DFT results

According to RPBE on rescaled r²SCAN geometries, (111) cleavage through a layer of substitutional Zr on Rh sites in Rh (Fm-3m) (zirconium sheet concentration 4.0/nm², equivalent to 1 in every 4 primitive planar cells, neutral supercell, split at an interlayer distance of 2.19 Å) (remark: not checked against measurements; may be of another magnetic state) has a change in work of separation per Zr solute atom vs. the undoped crystal, without surface relaxation of 0.09 eV, a rigid-block cohesive strength estimated at the separation of maximum traction in r2SCAN of 28.1 GPa and a relative change in peak traction compared with the pure crystal, estimated at the r2SCAN peak opening of -5.6 %.